Computed values

compound; symmetry; functional; cell volume per atom [A^3/atom]
HfZrS4; I-4m2; PBE; 24.2